Calculated properties

[AM05] CoPtCu2 (I4/mmm), (100) surface, 5.5 Å film (remark: doubtful: it includes the strain energy of another functional's geometry): surface energy = 2.36 J/m²
[optB88-vdW] LaY4P5(010) surface (No. 71), 11.4 Å film: density of states within about 0.2 eV of the Fermi level = 0.074 states/eV per atom